Simulation summary

At the DFT (r2SCAN) level, tricalcium silicate (P63mc, No. 186) shows an ω_LO,max of 994 1/cm.
At the DFT (r2SCAN) level, sodium niobate (R3c, No. 161) shows an ω_LO,max of 858 1/cm.
At the r2SCAN+U and HSE06 level, Mn2VF6 (P42/mnm, No. 136) shows an ω_LO,max of 519 1/cm.
According to DFT (r2SCAN), CdZnGe2As4 (I-4, No. 82) has an ω_LO,max of 276 1/cm.
According to DFT (r2SCAN), Ca2GeP2 (Cmc21) has an ω_LO,max of 362 1/cm.
At the r2SCAN and r2SCAN+rVV10 level, SrYAgSe3 (Cmcm, No. 63) shows an ω_LO,max of 221 1/cm.
According to DFT (r2SCAN), magnesium nitride (R-3c, No. 167) has an ω_LO,max of 684 1/cm.
At the r2SCAN and HSE06 level, Sr2ZnRhO6 (P21/c, No. 14) shows an ω_LO,max of 707 1/cm.
At the DFT (r2SCAN) level, YScO2Se (P21/m, No. 11) shows an ω_LO,max of 619 1/cm.
According to r2SCAN and r2SCAN+rVV10, Ag4Hg3Sn2Se9 (P1) has an ω_LO,max of 241 1/cm.
According to DFT (r2SCAN), InZr2(PO4)3 (R-3c, No. 167) has an ω_LO,max of 1219 1/cm.
According to r2SCAN+U and HSE06, CsFe(SO4)2 (P-3, No. 147) has an ω_LO,max of 1267 1/cm.
According to DFT (r2SCAN), aluminium phosphate (I-4, No. 82) has an ω_LO,max of 1240 1/cm.
According to DFT (r2SCAN), Ca2NF (Fd-3m) has an ω_LO,max of 568 1/cm.
At the DFT (r2SCAN) level, LaY15O24 (C2) shows an ω_LO,max of 616 1/cm.
At the DFT (r2SCAN) level, Sm2GeB2O8 (Pbcn, No. 60) shows an ω_LO,max of 1149 1/cm.